DFT results

Calculations on BaSi<sub>6</sub> (Im-3m, No. 229) with DFT (r2SCAN) yield an average Bader charge of Ba of 1.37 e and an average Bader charge of Si of -0.23 e. Calculations on Sn3(AsO4)F3 (R3) with DFT (r2SCAN) yield an average Bader charge of Sn of 1.53 e, an average Bader charge of As of 2.83 e, an average Bader charge of O of -1.26 e and an average Bader charge of F of -0.80 e. With DFT (r2SCAN), we obtain for PdMn<sub>2</sub>Zr<sub>3</sub> (P4/mmm, No. 123) an average Bader charge of Zr of 1.03 e, an average Bader charge of Mn of -0.84 e and an average Bader charge of Pd of -1.41 e. Calculations on Pb<sub>3</sub>O<sub>4</sub> (P4<sub>2</sub>/mbc, No. 135) with DFT (r2SCAN) yield an average Bader charge of Pb of 1.57 e and an average Bader charge of O of -1.18 e. With DFT (r2SCAN), we obtain for Pt<sub>12</sub>Mn<sub>3</sub>Mg (P4/mmm, No. 123) an average Bader charge of Mg of 1.66 e, an average Bader charge of Mn of 1.13 e and an average Bader charge of Pt of -0.42 e. With DFT (r2SCAN), we obtain for In<sub>3</sub>Pt<sub>2</sub>Ba<sub>4</sub> (C2/m, No. 12) an average Bader charge of Ba of 1.03 e, an average Bader charge of Pt of -1.45 e and an average Bader charge of In of -0.40 e. With DFT (r2SCAN), we obtain for WCr2Al (Fm-3m) an average Bader charge of W of -0.95 e, an average Bader charge of Cr of -0.02 e and an average Bader charge of Al of 1.00 e. Calculations on RuFeTi<sub>6</sub> (I4/mmm, No. 139) with DFT (r2SCAN) yield an average Bader charge of Ti of 0.55 e, an average Bader charge of Fe of -1.29 e and an average Bader charge of Ru of -2.00 e. With DFT (r2SCAN), we obtain for LaCa<sub>2</sub>Sr<sub>6</sub> (P-1, No. 2) an average Bader charge of Sr of 0.53 e, an average Bader charge of Ca of -0.17 e and an average Bader charge of La of -2.61 e. With DFT (r2SCAN), we obtain for AlTaMn<sub>2</sub> (P4/mmm, No. 123) an average Bader charge of Mn of -0.42 e, an average Bader charge of Ta of 0.44 e and an average Bader charge of Al of 0.41 e. With DFT (r2SCAN), we obtain for LaCa<sub>5</sub>Sr<sub>4</sub> (P4/mmm, No. 123) an average Bader charge of Sr of 0.77 e, an average Bader charge of Ca of -0.34 e and an average Bader charge of La of -1.41 e. Calculations on Sn<sub>2</sub>Al<sub>3</sub>PdY<sub>3</sub> (P-62m, No. 189) with DFT (r2SCAN) yield an average Bader charge of Y of 1.57 e, an average Bader charge of Pd of -2.56 e, an average Bader charge of Al of 0.61 e and an average Bader charge of Sn of -2.00 e.